Computed values

Crystal	Space group	Theory	Result	measured
BaAl2S4	P4/nbm	r2SCAN+rVV10	calculated band gap 4.25 eV	BaAl2S4 (cubic, Pa-3): band gap 4.1 eV
intermetallic Ag2Au2Sn	P4/mbm	r2SCAN	states at Fermi level with spin-orbit coupling 0.30 per eV per atom	-
VFeP	P21/m	r2SCAN	states at the Fermi level per eV per atom of its element (V 3d) 0.49; states at the Fermi level per eV per atom of its element (Fe 3d) 0.38; states at the Fermi level per eV per atom of its element (P 3p) 0.025	-
intermetallic V4FeRh	P4/mmm	r2SCAN	volume 13.2 Å³/atom	-